Calculated properties

When Ag2AuSr [#160] is calculated with DFT (r2SCAN), the formation energy is -0.37 eV per atom.

When AsCMo3 [#63] is calculated with DFT (LDA) (remark: doubtful: it includes the strain energy of another functional's geometry), the formation energy is -0.11 eV per atom.

We ran MACE-MPA-0 (machine-learned potential) on Pt2Si3W [#26] and found that its formation energy is -0.50 eV per atom.

We ran WC on Ag2AsSbSe2 [#31] (remark: doubtful: it includes the strain energy of another functional's geometry) and found that its formation energy is -0.02 eV per atom.

We ran vdW-DF2 on AuNiSb10Sn8 [#65] (remark: doubtful: it includes the strain energy of another functional's geometry) and found that its formation energy is 0.21 eV per atom.

When TaMoS4 [Pc] is calculated with r2SCAN+SOC (remark: doubtful: it includes the strain energy of another functional's geometry), the formation energy is -1.10 eV per atom.

We ran TM on GeHfSn2Zr5 [#38] (remark: doubtful: the cell isn't fully relaxed) and found that its formation energy is -0.73 eV per atom.

We ran optPBE-vdW on ScPdNi4 [F-43m] and found that its formation energy is -0.40 eV per atom.

We ran DFT (PBEsol) on AgGaS3Zn [#8] and found that its formation energy is -0.61 eV per atom.

We ran DFT (r2SCAN) on CrCsF6Rb2 [#225] and found that its formation energy is -3.06 eV per atom.

We ran hybrid DFT (HSE06) on Ag7AlAuGeSb [#8] and found that its formation energy is 0.01 eV per atom.

We ran DFT (r2SCAN) on O10Os3P2Ru [#12] and found that its formation energy is -1.17 eV per atom.